Calculated properties

TaIr2 (Pnma) was studied in r2SCAN, where its shear elastic modulus equals 156 GPa and its E-modulus equals 403 GPa.

Within r2SCAN+U+rVV10, MnV₂F₁₂ (P2₁, No. 4) is found to have a shear elastic modulus of 13 GPa and an E-modulus of 32 GPa.

Within PBEsol, ZrGeSi (Cmcm) is found to have a shear elastic modulus of 91 GPa and an E-modulus of 222 GPa.

ordered W₀.₆Mo₀.₄O₃ (Cc, No. 9) was studied in r2SCAN+rVV10, where its shear elastic modulus equals 30 GPa and its E-modulus equals 73 GPa.

Within r2SCAN+rVV10, Na2Mo6Se3S3 (P31m) is found to have a shear elastic modulus of 26 GPa and an E-modulus of 68 GPa.

CdZnSi2P4 (Pc) was studied in r2SCAN, where its shear elastic modulus equals 49 GPa and its E-modulus equals 124 GPa.

Within r2SCAN, Gd₆CrO₁₂ (R3̄, No. 148) is found to have a shear elastic modulus of 61 GPa and an E-modulus of 161 GPa.

Within r2SCAN, Ni₁₆Ag₆As₇ (Fm3̄m, No. 225) is found to have a shear elastic modulus of 60 GPa and an E-modulus of 160 GPa.